Relaxed structures from a DFT study of the reaction SiHCl3* → SiHCl2* + Cl* on Si-terminated NbSi2(10-12) precovered with 9.1 Cl per nm²

They can include metastable forms and reference structures, such as a clean host or a free molecule. Learned potentials proposed many of the starting structures, and made any amorphous part.

A slab (Cl14Nb27Si60), relaxed in rev-vdW-DF2 with the first 45 atoms held:
101
Lattice="14.3393 0 0 -4.658 10.7008 0 0 0 27.5" pbc="T T F"
Si 10.837 1.617 6
Si 6.56 2.243 6.037
Si -0.275 5.184 6
Si 9.787 5.81 6.037
Si 2.952 8.751 6
Si -1.325 9.377 6.037
Si 13.782 0.504 6.487
Si 2.67 4.071 6.487
Si 5.897 7.638 6.487
Nb 8.364 0.541 6.881
Si 4.105 1.081 6.863
Nb 11.592 4.108 6.881
Si 7.332 4.648 6.863
Nb 0.479 7.674 6.881
Si 10.559 8.215 6.863
Nb 0.284 2.986 7.313
Nb 3.511 6.553 7.313
Nb 6.738 10.12 7.313
Nb 1.702 0.082 7.744
Nb 4.929 3.648 7.744
Nb 8.156 7.215 7.744
Si 9.119 3.031 7.763
Si -1.993 6.598 7.763
Si 1.234 10.165 7.763
Si 12.238 1.901 8.138
Si 1.126 5.468 8.138
Si 4.353 9.035 8.138
Si 6.803 2.023 8.588
Si 2.526 2.649 8.626
Si 10.03 5.59 8.588
Si 5.753 6.216 8.626
Si -1.082 9.157 8.588
Si 8.981 9.783 8.626
Si 9.748 0.911 9.076
Si -1.364 4.478 9.076
Si 1.863 8.045 9.076
Nb 4.331 0.947 9.47
Si 0.071 1.487 9.451
Nb 7.558 4.514 9.47
Si 3.298 5.054 9.451
Nb 10.785 8.081 9.47
Si 6.525 8.621 9.451
Nb 10.589 3.393 9.901
Nb -0.523 6.96 9.901
Nb 2.704 10.526 9.901
Nb 12.009 0.488 10.297
Si 5.082 3.451 10.303
Nb 0.882 4.071 10.346
Si 8.314 6.997 10.33
Nb 4.126 7.601 10.309
Si -2.79 10.565 10.344
Si 8.22 2.296 10.704
Si 11.425 5.857 10.675
Si 0.31 9.424 10.691
Si 2.749 2.439 11.08
Si 9.205 9.554 11.217
Si 4.945 10.243 11.249
Si 12.86 3.067 11.309
Si 5.933 5.984 11.285
Si 1.734 6.687 11.271
Si 5.751 1.339 11.652
Si 8.91 4.893 11.719
Si -2.151 8.469 11.758
Nb 3.515 4.917 12.003
Nb 6.763 8.514 11.998
Nb 0.336 1.34 12.09
Si 10.373 1.909 12.064
Si -0.804 5.506 12.085
Si 2.501 9.046 12.093
Nb 6.58 3.736 12.381
Nb 9.836 7.314 12.393
Nb 3.346 0.263 12.473
Nb 11.134 4.404 12.803
Si 12.117 0.399 12.858
Nb 7.982 0.879 12.906
Nb 0.116 8.03 12.882
Si 4.44 8.03 12.895
Si 1.229 4.925 13.106
Si 4.309 2.692 13.156
Si 7.521 6.293 13.231
Si -3.67 9.847 13.258
Si 0.969 10.373 13.433
Si 8.912 3.28 13.57
Si -2.246 6.667 13.683
Si 2.039 2.406 13.789
Cl 3.991 6.335 14.194
Si 13.474 1.671 14.314
Si 6.33 9.359 14.3
Cl 9.558 8.561 14.664
Cl 5.524 3.471 14.834
Cl -1.99 9.97 14.805
Cl 9.525 0.185 14.895
Cl 12.143 3.305 14.917
Cl 0.699 4.898 15.138
Cl 0.938 8.02 15.134
Cl 6.52 0.53 15.155
Cl 7.609 5.889 15.303
Cl -2.187 6.685 15.779
Cl 2.361 2.341 15.868
Cl 13.684 0.858 16.204
Cl 6.693 8.872 16.271
